HSE06 predicts that triclinic HfGe3O8 (P-1) (P-1 ordered phase, 41% dissimilar pairs) has a density of 7.379 g/cm³, a mean distance to the nearest neighbour of 1.860 Å, a lattice constant a of 6.497 Å, a lattice constant b of 6.779 Å and a lattice constant c of 6.983 Å. PBEsol predicts that monoclinic gadolinium dicarbide (C2/c) has a density of 7.145 g/cm³, a mean distance to the nearest neighbour of 1.667 Å, a lattice constant a of 6.306 Å, a lattice constant b of 4.114 Å, a lattice constant c of 6.721 Å and a β of the conventional cell of 104.9 °. Measurements on GdC2 (I4/mmm) find a density of 6.9 g/cm³. PBEsol predicts that tetragonal Sr2Mn2OSe2F2 (I4/mmm) (AFM stacking of FM (101) layers) has a density of 5.320 g/cm³ and a mean distance to the nearest neighbour of 2.386 Å. HSE06+D3 predicts that orthorhombic PbH3Cl (Cmc21) has a density of 4.284 g/cm³, a mean distance to the nearest neighbour of 1.925 Å, a lattice constant a of 7.837 Å, a lattice constant b of 5.662 Å, a lattice constant c of 8.584 Å and a mean distance from the Pb site to its 3 nearest neighbours of 1.728 Å. HSE06 gives rhombohedral KBiSn2O6 (R3) a density of 7.155 g/cm³, a mean distance to the nearest neighbour of 2.129 Å, a lattice constant a of 5.733 Å, a lattice constant c of 14.22 Å and a mean distance from the Sn site to its 6 nearest neighbours of 2.074 Å. r2SCAN gives orthorhombic PtGeO (Pca21) a density of 11.25 g/cm³, a mean distance to the nearest neighbour of 1.979 Å, a lattice constant a of 5.513 Å, a lattice constant b of 5.543 Å, a lattice constant c of 5.483 Å and a mean distance from the O site to its 4 nearest neighbours of 2.192 Å. r2SCAN gives monoclinic Ag5SbS4 (C2/m) a density of 6.510 g/cm³, a mean distance to the nearest neighbour of 2.566 Å, a lattice constant a of 16.05 Å, a lattice constant b of 3.919 Å, a lattice constant c of 6.581 Å and a β of the conventional cell of 103.4 °. As measured, Ag5SbS4 (stephanite, Cmc21) has a density of 6.2 g/cm³. r2SCAN predicts that orthorhombic Ru2RhAgAl6 (Amm2) has a density of 6.774 g/cm³, a mean distance to the nearest neighbour of 2.570 Å, a lattice constant a of 4.421 Å, a lattice constant b of 4.423 Å, a lattice constant c of 14.41 Å and a mean distance from the Rh site to its 14 nearest neighbours of 2.837 Å. r2SCAN gives orthorhombic Bi5SeS4 (Immm) a density of 8.073 g/cm³, a mean distance to the nearest neighbour of 2.945 Å, a lattice constant a of 4.712 Å, a lattice constant b of 5.938 Å, a lattice constant c of 18.41 Å and a mean distance from the Bi site to its 6 nearest neighbours of 2.984 Å. PBEsol predicts that trigonal Mg4SSe3 (P3m1) has a density of 3.017 g/cm³, a mean distance to the nearest neighbour of 2.518 Å, a lattice constant a of 4.169 Å, a lattice constant c of 13.39 Å and a mean distance from the Mg site to its 4 nearest neighbours of 2.540 Å. PBEsol gives FeRh2In (Pm-3m) a density of 10.68 g/cm³, a mean distance to the nearest neighbour of 2.600 Å and a lattice constant a of 6.163 Å. PBEsol predicts that rhombohedral sodium bismuth sulfide (R-3m) has a density of 5.243 g/cm³, a mean distance to the nearest neighbour of 2.841 Å, a lattice constant a of 4.013 Å, a lattice constant c of 20.17 Å and a mean distance from the Na site to its 6 nearest neighbours of 2.907 Å. r2SCAN gives monoclinic PtNi3Ge2Si2 (Pm) a density of 8.858 g/cm³, a mean distance to the nearest neighbour of 2.337 Å, a lattice constant a of 5.328 Å, a lattice constant b of 3.452 Å, a lattice constant c of 5.836 Å and a β of the conventional cell of 90.24 °. r2SCAN gives tetragonal LaPt4Al2 (I4/mmm) a density of 13.23 g/cm³, a mean distance to the nearest neighbour of 2.747 Å, a lattice constant a of 6.734 Å, a lattice constant c of 5.387 Å and a mean distance from the Pt site to its 9 nearest neighbours of 2.784 Å. rev-vdW-DF2 gives trigonal Ti2Pt2Se7Te (P3m1) a density of 7.222 g/cm³, a mean distance to the nearest neighbour of 2.570 Å, a lattice constant a of 3.697 Å, a lattice constant c of 22.65 Å and a mean distance from the Ti site to its 6 nearest neighbours of 2.595 Å. r2SCAN gives orthorhombic Rh5Al3 (Cmmm) a density of 9.144 g/cm³, a mean distance to the nearest neighbour of 2.562 Å, a lattice constant a of 6.378 Å, a lattice constant b of 8.288 Å, a lattice constant c of 4.091 Å and a mean distance from the Rh site to its first shell of neighbours of 2.714 Å.